Simulation summary

PtNiSi$_2$ in Pmn2$_1$, No. 31
functional: DFT-PBE
cell parameter a: 3.506 Å
lattice constant b: 5.409 Å
unit cell dimension c: 5.857 Å
ρ: 9.268 g/cm^3
average nearest-neighbor distance: 2.367 Å
min. internuclear distance: 2.363 Å